rev-vdW-DF2 gives triclinic CuC4NH3I (space group P-1) a V/N of 12.7 A^3/atom.

r²SCAN+D3(BJ)-ATM gives orthorhombic LuCuO3 (lutetium copper oxide) (space group Pnma) a V/N of 10.7 A^3/atom.

r2SCAN meta-GGA predicts that V2CuGa (space group P21/m) has a V/N of 13.2 A^3/atom.

MACE-MPA-0 (machine-learned potential) gives monoclinic CdNb2O6 (cadmium niobium oxide) (space group C2/m) a V/N of 14.0 A^3/atom.